[DFT (PBEsol)] Zr3MoPd2Si3 (Amm2): formation enthalpy = -0.95 eV/atom
[DFT (PBEsol)] Zr3Ti6CN2 (C2/m, #12), +1.6% equibiaxial strain in (001): softest optical mode frequency at q = 0 (negative if unstable) = 115.1 cm⁻¹
[DFT (PBEsol)] SrCu2Zn (R-3m, #166): formation enthalpy = -0.13 eV/atom
[DFT (r2SCAN)] MoPt (Pmma), +1% uniaxial strain along [001]: softest optical mode frequency at q = 0 (negative if unstable) = 93.43 cm⁻¹
[DFT (PBEsol)] BaMgF4 (Cmcm, #63): softest optical mode frequency at q = 0 (negative if unstable) = -85.51 cm⁻¹, average high-frequency dielectric constant = 2.385, static refractive index n(0) averaged over directions = 1.544 [experiment: BaMgF4 (Cmc21): refractive index 1.45 (at 530 nm, least principal value)]
[DFT (r2SCAN)] Hf2C (P-31m, #162), keeping the Ta2C lattice (remark: without LO-TO splitting): highest Γ-point phonon frequency = 691 cm⁻¹
[hybrid DFT (HSE06)] CrB-type YGe, -3.6% [100] uniaxial strain, lateral dimensions fixed (remark: without LO-TO splitting): highest Γ-point phonon frequency = 225 cm⁻¹
[r2SCAN+D3(BJ)] SrCdAsI (R-3m): hole conductivity effective mass (directional harmonic mean) = 0.338 m0
[PET-OMat-S (machine-learned potential)] ordered Ga0.5Al0.5N (I-42d, #122), (001) plane strained biaxially by -2.25%, remaining dimensions unchanged: softest optical mode frequency at q = 0 (negative if unstable) = 211.4 cm⁻¹
[AM05] La2AgCu (Amm2, #38): mean density of states in a window of roughly ±0.2 eV centred on EF = 0.939 states/eV per atom, mean Fermi velocity ⟨vF⟩ = 2.577 10⁵ m/s, free-carrier plasma energy averaged over all directions = 3.155 eV, ρ × λ (directional average) = 18.92 10⁻¹⁶ Ω m²
[DFT (PBEsol)] GeO2 (Ima2, #46) (remark: without LO-TO splitting): highest Γ-point phonon frequency = 960 cm⁻¹ [experiment: GeO2 (rutile, P42/mnm): highest zone-centre phonon 870 cm⁻¹ (B2g Raman)]
[RS-DDH] ordered Sc0.5Ga0.5N (P2/m, #10), (100) plane strained biaxially by +2.4%, remaining dimensions unchanged: calculated bandgap = 2.17 eV
[hybrid DFT (HSE06)] ZrPtS2Se2 (C2/m, #12): calculated minimum direct band gap = 1.181 eV
[DFT (r2SCAN)] CrRu3 (Pm-3m, #221): mass density = 11.26 g cm⁻³, average nearest-neighbour interatomic distance = 2.646 Å, unit-cell parameter a = 3.742 Å, average distance from the Ru site to its 12 nearest neighbors = 2.646 Å
[PBEsol+D4] In2SSe2 (Imm2, #44): V/N = 26.5 Å³/atom
[AM05] WNbC2 (Amm2, #38), keeping the WMoC2 lattice: mean density of states in a window of roughly ±0.2 eV centred on EF = 0.582 states/eV per atom
[r2SCAN+rVV10] Cs2MgPbS4 (I-42m): calculated bandgap = 1.80 eV
[DFT (PBEsol)] Y2H2O2SeS (Pm), on the lattice of In2H2O2SeS (remark: without LO-TO splitting): highest Γ-point phonon frequency = 3094 cm⁻¹
[DFT (PBEsol)] alpha-SrSiO3 (C2/c, #15), +0.8% equibiaxial strain in (100): ΔE vs. the undeformed cell = 0.901 meV per atom, average of the two in-plane principal stresses (tension taken as positive) = 1.211 GPa
[DFT (PBEsol)] Al4NSb3 (I-42m, #121) (remark: without LO-TO splitting): highest Γ-point phonon frequency = 569 cm⁻¹
[PET-OMAD-S (machine-learned potential)] RbNaSc2S4 (P-6m2): V/N = 21.6 Å³/atom
[DFT (r2SCAN)] Cs4AuCuAs2 (C2/m), at 6 GPa: unit-cell parameter a = 7.492 Å, b = 10.52 Å, unit-cell edge length c = 5.947 Å, mass density = 6.675 g cm⁻³, average nearest-neighbour interatomic distance = 2.922 Å, minimum first-shell coordination distance d_min of Cs = 3.506 Å
[vdW-DF2] PbRuTeO6 (P312, #149), under 5 GPa: net spin moment = 0.22 μ_B/atom
[PET-MAD-S 1.6 (machine-learned potential)] ordered Mg0.5Zn0.5O (I4_1/amd, #141), -2.4% [001] uniaxial strain: ΔE vs. the undeformed cell = 3.293 meV per atom, tension-positive uniaxial stress = -4.813 GPa
[DFT (r2SCAN)] Y8Si5C (I-4, #82), -1.2% equibiaxial strain in (001): V/N = 22.9 Å³/atom
[PET-OMat-S (machine-learned potential)] HfTi3Mo2Pt2 (I4mm, #107), (110) plane strained biaxially by +2.4%, remaining dimensions unchanged: softest optical mode frequency at q = 0 (negative if unstable) = 58.76 cm⁻¹
[SevenNet-0 (machine-learned potential)] GaB2N2P (I-4m2, #119) (remark: doubtful: it relaxed to a cell whose proportions differ from the given one's by over 8%): Voigt–Reuss–Hill shear modulus = 67.38 GPa, E_Hill = 178.1 GPa, elastic stiffness constant C11 = 281.3 GPa, elastic stiffness constant C12 = 56.54 GPa, elastic stiffness constant C13 = 141.8 GPa, elastic stiffness constant C33 = 267.7 GPa
[MACE-MPA-0+D3(BJ) (machine-learned potential)] K5AuO2Te (P4/mmm) (remark: without LO-TO splitting): highest Γ-point phonon frequency = 574 cm⁻¹
[DFT (r2SCAN)] BaNiZn (P-6m2, #187): V/N = 24.6 Å³/atom
[DFT-LDA] Ag3AuCu2Sn2 (Amm2): formation enthalpy = 0.01 eV/atom
[MS2] SrPtAl2 (R3m, #160): mean density of states in a window of roughly ±0.2 eV centred on EF = 0.516 states/eV per atom, mean Fermi velocity ⟨vF⟩ = 5.358 10⁵ m/s
[r2SCAN+D3(BJ)-ATM] Cs2RbIrH6 (Fm-3m): εs = 7.8